Calculated properties

According to GGA-PBEsol, ordered Hf0.25Zr0.5Ti0.25O2 (space group #21) (biaxially strained by -1% in the (001) plane) has a length of lattice vector a of 5.504 Å, a b-axis length of 10.29 Å, a c lattice constant of 5.635 Å, a crystallographic density Dx of 5.588 g/cc, an average nearest-neighbor distance of 2.002 Å and a shortest center-to-vertex distance in the Ti coordination polyhedron of 1.956 Å.